Calculated properties

DFT-HSE06 predicts that La on the Hf site neighboring Y on the Hf site (La_Hf–Y_Hf) in ferroelectric orthorhombic hafnium dioxide (charge -1, spin 1/2, about C1 symmetry, nucleus: Hf with 7 O at 2.04 to 2.25 Å, 4.07 Å from the atom with the most spin) (remark: this charge is never the stable one; the electron may be partly the host's own; the isotropic part lacks core polarization) has a ¹⁷⁷Hf isotropic hyperfine parameter a_iso of 15.5 MHz and a dipolar ¹⁷⁷Hf hyperfine coupling constant T (A∥ = a_iso + 2T) of 4.69 MHz.